Computed values

| Compound | Space group | System | Theory | Remark | Result |
|---|---|---|---|---|---|
| the third intermediate in the aqueous cleavage of the Si-N bond of Si(NH2)3-N(SiH3)2 (a cluster model of silicon nitride) by HF with H3PO4 | - | 3 further explicit waters, etchant at 1 mol/L, its parts already together, associative path; at this point: adduct | B3LYP-D4/C-PCM | - | Si–N distance to the leaving group 1.808 angstrom |
| Al vacancy on Al-terminated Cmmm Al2Ti(001) | - | minimum-energy unreconstructed termination, axis convention a < b | r2SCAN meta-GGA | this method missed its lab check on pure metals' adatoms; uses lower magnetic states in which it wasn't relaxed; this ideal face wouldn't be stable in equilibrium | migration barrier along [100] 0.40 eV; sum of formation and migration energies for diffusion along [100], stoichiometric composition at 300 °C 0.95 eV; activation energy for migration across [100] 0.75 eV; Q⊥ (E_f + Em) for diffusion perpendicular to [100], stoichiometric crystal at 300 °C 1.29 eV |
| reaction Mo(CH2CHCH2)Cp(CO)* → MoCp(CO)* + CH2CHCH2* on Mo(110) | - | - | RPBE//rev-vdW-DF2 | - | reaction barrier measured from the adsorbed reactant 0.20 eV |
| reaction MoCl* → Mo* + Cl* on Mo/N-terminated β-Mo2N(001) | - | - | rev-vdW-DF2 | this method puts whole depositions too far uphill | reaction energy at infinite separation of the adsorbed species 0.43 eV |
| Si(CH3)2(N(C(CH3)(NCH3))(CH3)) in the adsorbed state on the (0001) face of Ru | - | - | r2SCAN+rVV10//rev-vdW-DF2 | the same calculation in rev-vdW-DF2 missed its lab check | formation energy relative to CH4(g), NH3(g), SiH4(g) and H2(g) 1.88 eV |
| supported Au_3 cluster on bare MgO(100) | - | lowest-energy structure found, unreacted with the surface | rev-vdW-DF2 | the same calculation in r2SCAN+rVV10 missed its lab check | binding energy per atom relative to isolated adatoms (positive = bound) 0.84 eV; E_(N−1) + E1 − EN (adsorbed clusters and isolated adatom) 0.62 eV; excess energy per atom relative to the bulk metal 1.45 eV; average binding energy per atom of the supported cluster, free-atom reference (positive = bound) 1.92 eV |
| RhAl | Pm-3m | randomly placed interstitial C atoms, 11.8 per 100 lattice sites, atoms at rest, averaged over directions | r2SCAN + Kubo-Greenwood on PBEsol geometries | not checked against measurements; a cell changed shape, which a film might not allow; not fully relaxed | electrical resistivity in the T → 0 limit 140 μΩ-cm; residual electrical resistivity normalized by defect concentration 12 μΩ cm per % of sites |
| α-cristobalite SiO2(101) with 4.9 single silanols per nm² | - | C atom (in C8H19MoN2O; bonded to 3 H and C; one of 6 alike) of the adsorbed product of the step O-Mo(NtBu)2(NMe2)* + H2O → O-Mo(NtBu)2(OH)* + HNMe2 (earlier: Mo(NtBu)2(NMe2)2 binds at O-H and loses NMe2 as HNMe2), coverage 0.61 per nm² | r2SCAN ΔSCF on r2SCAN+rVV10 geometries | its lab check passed, but had no case like this; the product may have lower forms | C 1s binding energy (referenced to the vacuum level of the adsorbate-free surface, calibrated to one measured line) 290.12 eV |
| aqueous cleavage of the Si-O bond of Si(OH)-O at a corner of the prism Si6O9, on the edge between its two triangles, whose other corners bear H (a cluster model of SiO2) by HF | - | extra explicit waters: 3, etchant: 1 M, mechanism: associative | ωB97M-V/C-PCM//B3LYP-D4 | this method missed its lab check | relative Gibbs energy of the pre-reactive complex (25 °C, separated reactants as zero) 26.3 kJ/mol; G(TS1) − G(separated reactants) for Si–F formation at 25 °C 54.8 kJ/mol; ΔG(INT1, adduct) at 25 °C relative to separated reactants 54.7 kJ/mol; Gibbs free energy of TS2 (2 H transfers) relative to the separated reactants at 25 °C 63.9 kJ/mol; relative free energy at 25 °C of the adduct formed as the second intermediate, with the sum of the isolated reactants set to zero 57.6 kJ/mol; free energy at 25 °C of the third activated complex (cleavage of the Si-O bond) with the separated reactants taken as zero 61.2 kJ/mol |
| gas-phase reaction Sn(iPr)(NMe2)3 + NH3 → Sn(iPr)(NH2)(NMe2)2 + HNMe2 | - | - | ωB97M-V//PBE0-D3(BJ) | not checked against measurements | enthalpy of reaction at 298 K 2.7 kJ/mol; free energy change ΔG for the reaction at 298 K, 1 bar -8 kJ/mol; free energy change ΔG for the reaction at 500 K, 1 bar -16 kJ/mol; free energy change ΔG for the reaction at 700 K, 1 bar -25 kJ/mol |
| Tc + Sn system (two neutral atoms in free space) | - | ΔE = E_pair − ΣE_atom, lowest electronic state identified | scalar-relativistic r2SCAN | not checked against measurements | interaction energy ΔE_int at 0.8 Å 599.5 eV; interaction energy ΔE_int at 0.9 Å 370.6 eV; interaction energy ΔE_int at 1 Å 238.9 eV |
| gaseous WCl5(PMe3) | - | name: pentachloro(trimethylphosphine)tungsten | binary-encounter-Bethe (BEB) theory on Hartree-Fock orbitals with an ωB97M-V threshold | not checked against measurements; its ionization threshold is unsure; Hartree-Fock's electronic state may differ from DFT's | total electron impact ionisation cross-section at 10 eV 0.168 Å²; total electron impact ionisation cross-section at 12 eV 0.565 Å²; total electron impact ionisation cross-section at 15 eV 3.33 Å²; total electron impact ionisation cross-section at 20 eV 10.5 Å²; total electron impact ionisation cross-section at 30 eV 20.6 Å²; total electron impact ionisation cross-section at 50 eV 29.0 Å² |
| EtCpH(ads) on Ir(211) | - | EtCpH: 1-ethylcyclopentadiene | detailed balance with unit sticking on rev-vdW-DF2 | this method missed its lab check on binding energies | common logarithm of the desorption rate coefficient k_des in s⁻¹ at 200 °C -17.6; common logarithm of the desorption rate coefficient k_des in s⁻¹ at 300 °C -11.2; common logarithm of the desorption rate coefficient k_des in s⁻¹ at 400 °C -6.8 |
| diamond cubic Si | Fd-3m | Ag on Si's site, charge +1, no free-carrier scattering | PBEsol (partly with r2SCAN force constants) + T-matrix and Boltzmann transport | the same calculation in r2SCAN missed its lab check on dopants that give free carriers; may not be converged in the phonon mesh; rough, as it's largely extrapolated to long waves; rough, as its electronic state depends on the k-points; the force constants are rough; sensitive to a small gap between the defect's levels | phononic thermal conductivity at 300 K with 1 × 10²¹ defects per cubic centimetre 10.2 W m⁻¹ K⁻¹ |
| freestanding (001)-oriented HfO2 thin film 6 cation layers thick, cut from the ferroelectric orthorhombic Pca2_1 phase | - | polar axis [001], (1×2) slab, 2 OH⁻/H⁺ adsorbed on the positive/negative faces and 1 Hf-site Zr per 52 Å² cell, dopants in the first cation layer of the negatively polarized face | PBEsol on r2SCAN+rVV10 geometries | the same calculation in r2SCAN+rVV10 missed its lab check | segregation energy from the film's middle (negative if favorable) -0.113 eV per Zr |
| threefold-coordinated Si with a dangling bond and three Si neighbours near the interface of SiO2 with Si0.75Ge0.25(001) pseudomorphically strained to Si | - | 0.8 Å into the Si0.75Ge0.25 from interface 2, total charge +1, reaction: Si-H → bare Si + H in a nearby bond | HISS + transition-state theory with a kT/h prefactor | one path at one site in one model; the products have a lower arrangement; the same calculation in HSE06 missed its lab check | log10 kr (s⁻¹, ZPE-corrected, T = 125 °C) 3.8; log10 kr (s⁻¹, ZPE-corrected, T = 400 °C) 7.7 |
| reaction MoO2(OH)2(g) → MoO(OH)2(g) + O(g) | - | - | ωB97M-V//ωB97X-D3(BJ) | not checked against measurements; a ground state's spin is unsure | 0 K bond dissociation energy 6.28 eV |
| WOCl4 + H2 → WH(OH)Cl4 (addition, gas phase) | - | - | transition-state theory with Eckart tunneling on r2SCAN-D4//ωB97X-D3(BJ) | not checked against measurements; may be far slower at low pressure | base-10 logarithm of the limiting high-pressure rate constant k∞ in cm³ molecule⁻¹ s⁻¹ at 100 °C -36.8; base-10 logarithm of the limiting high-pressure rate constant k∞ in cm³ molecule⁻¹ s⁻¹ at 200 °C -31.8; base-10 logarithm of the limiting high-pressure rate constant k∞ in cm³ molecule⁻¹ s⁻¹ at 300 °C -28.3; base-10 logarithm of the limiting high-pressure rate constant k∞ in cm³ molecule⁻¹ s⁻¹ at 400 °C -25.9 |
| dissociative electron attachment to gas-phase HfF4(NH3) producing HfF4⁻ and NH3 | - | - | PBE0-D3(BJ)//ωB97X-D3(BJ) | not checked against measurements | thermochemical onset at 0 K 0.57 eV |
| an extra O atom in amorphous Ta2N | - | in one cell, at the most stable site, with nearby atoms Ta 2.07, Ta 2.11, Ta 2.12, Ta 2.14 Å away, without zero-point energy | PBEsol on rescaled r2SCAN geometries | not checked against measurements; the glass itself settled at a site, which makes this unsure; a learned potential made the glass | energy of solution per solute atom at the most favorable site with respect to gas-phase triplet O2 -4.12 eV |
| Ge in place of one Co atom 0.2 Å below the Al/Co-terminated CoAl(110) surface | - | - | BEEF-vdW on rescaled rev-vdW-DF2 geometries | the same calculation in rev-vdW-DF2 missed its lab check on pure metals | E_sub (Ge from Ge(s), Co to FM Co(s)) 0.25 eV; E_seg (vs. equivalent site 4.1 Å deep, negative when this site is preferred) -2.50 eV |
| hydrogen at an interstitial site near the junction of monoclinic-phase HfO2(001) and amorphous SiO2 | - | at a depth of 4.7 Å from interface 1 in m-HfO2, coordination 1 O at q = +1, 3 Hf at q = -1 | HSE06 hybrid DFT | one site in one model; the H stays a proton, with its electrons on the stack's own atoms; this method missed its lab check | isotropic 177Hf hyperfine parameter at the most spin-polarized atom in charge state 0 10.4 MHz |
| amorphous In-Ga-Zn-O (In:Ga:Zn = 2:1:2) | - | O atom (bonded to 2 In and 1 Zn; 3.31 Å from the defect) at interstitial H (charge -1; as a hydroxyl; nearest metals In at 2.6 Å, Zn at 2.7 Å, In at 2.7 Å, In at 2.7 Å and In at 2.8 Å) | r2SCAN meta-GGA | such values missed their lab check; a learned potential made the glass; it may ionize in a larger cell; metals trap two of the electrons, and in HSE06 such forms are almost never as stable as charge +1; includes a lasting rearrangement of the glass | electric quadrupole coupling constant C_Q of the O-17 nucleus 4.23 MHz; quadrupolar asymmetry parameter ηQ 0.66 |
| pair of neutral Bi atoms in vacuum | - | lowest electronic state found, classical scattering, repulsive part of the potential, vs. center-of-mass energy | scalar-relativistic CCSD(T) | not checked against measurements | diffusion cross section at 100 eV 6.57 Å²; diffusion cross section at 300 eV 4.40 Å² |